First-principles data

Within DFT (r2SCAN), antiperovskite Sc3InC is found to have an average volume per atom of 18.8 Å³ per atom.
Within DFT (PBE), Hf3GeB4 (#187) is found to have a shear modulus of 150.6 GPa and a Young's modulus of 359 GPa.
Within DFT (r2SCAN), SrAu2Ga2 (#139) is found to have a mass per unit volume of 9.58 g/cc, a formation energy with respect to competing phases of 31 meV atom⁻¹, an E_coh of 3.47 eV/atom and a DOS at EF of 0.47 per eV per atom.
Within DFT (r2SCAN), LiAuF4 (P21/c) is found to have a mass per unit volume of 6.36 g/cc and an E_coh of 3.33 eV/atom.
Within r2SCAN+U, Ra3BaCo4O12 (#187) is found to have a calculated lowest direct bandgap of 1.38 eV.
BaGeB2O6 (P1) was studied in DFT (PBE), where its average volume per atom equals 11.8 Å³ per atom.
Within hybrid DFT (HSE06), PbHgF3 (#12) is found to have an E_f of -1.90 eV/atom.
WOF4 (I4) was studied in r2SCAN+U+rVV10, where its mass per unit volume equals 5.80 g/cc and its formation energy with respect to competing phases equals -18 meV atom⁻¹. In experiments on WOF4 (phase not stated), the density is 5.07 g/cm³.
LaThI4 (#51) was studied in vdW-DF3-opt2, where its E_f equals -1.22 eV/atom.
RhSeI (#216) was studied in DFT (r2SCAN), where its mass per unit volume equals 6.29 g/cc, its formation energy with respect to competing phases equals -17 meV atom⁻¹ and its E_coh equals 3.54 eV/atom.
Sr4MnO5 (#5) was studied in r2SCAN+U, where its magnetic moment equals 0.00 μB/atom.
Within a learned potential, which relaxed it where DFT didn't, HgPdC2N2 (#71) is found to have a relaxed volume (MLIP only) of 15.08 Å³ per atom, a formation energy ΔEf predicted by a machine-learned interatomic potential (MLIP) for its own relaxed structure of 0.566 eV/atom and a distance to the convex hull for the structure optimised solely with a machine-learnt potential of 700 meV atom⁻¹.
Zr2Co2Sn (#127) was studied in DFT (PBE), where its E_f equals -0.43 eV/atom.
Within DFT (r2SCAN), CsBiHf2O6 (#25) is found to have a magnetic moment of 0.00 μB/atom.
NbSeBr2 (C2/m) was studied in hybrid DFT (HSE06), where its calculated lowest direct bandgap equals 1.71 eV.
Within r2SCAN+rVV10, Pb2ThXeO4 (#123) is found to have an E_f of -2.20 eV/atom.
PdCd (#123) was studied in DFT (r2SCAN), where its bulk elastic modulus equals 129 GPa.
Within DFT (r2SCAN), MnIr(CN)3 (#63) is found to have an average volume per atom of 14.3 Å³ per atom.
Cs2AgAuS2 (Pmma) was studied in r2SCAN+rVV10, where its magnetic moment equals 0.00 μB/atom.
Li2NiW2O8 (P-1) was studied in r2SCAN+U, where its mass per unit volume equals 7.04 g/cc and its formation energy with respect to competing phases equals -9 meV atom⁻¹.
Within PBEsol+U+V, KNiCoF6 (#10) (element: Co) is found to have a mean Hubbard parameter U from linear-response calculations of 6.23 eV, an average metal–ligand intersite Hubbard V from linear response of 1.32 eV and a d-projected weight at the valence-band maximum (VBM) within PBEsol+U+V of 9 %.
Within r2SCAN+U, Li2MnWO6 (#146) is found to have a calculated Eg of 1.79 eV.
Within r2SCAN+rVV10, Zn(OH)2 (#36) is found to have an E_f of -1.28 eV/atom. In the lab, Zn(OH)2 (P212121) shows a formation enthalpy of -643.25 kJ/mol (298 K).
NaBTeO5 (#15) was studied in r2SCAN, harmonic, where its minimum optical phonon frequency at q = 0 (r2SCAN, imaginary given as negative) equals -79 cm⁻¹, its highest q = 0 phonon frequency from the analytic part of the r2SCAN dynamical matrix equals 963 cm⁻¹, its lowest wavenumber of the cell-doubling phonons calculated with r2SCAN (negative if imaginary) equals -80 cm⁻¹, its largest-magnitude imaginary frequency in the r2SCAN phonon spectrum (shown as negative, 0 if none) equals -80 cm⁻¹ and its highest phonon frequency calculated with r2SCAN equals 998 cm⁻¹.